Computed values

O vacancy in the vicinity of the a-InGaZnO4/a-SiO2 interface, z = 0.1 Å into amorphous SiO2, with z = 0 at interface 2
functional: HISS
remark: one site in one model; a metastable level in HSE06; a nearby site is lower; a lower state of another sort isn't counted; the same calculation in HSE06 missed its lab check
(+2/+1) charge transition level above the VBM of amorphous InGaZnO4: 3.23 eV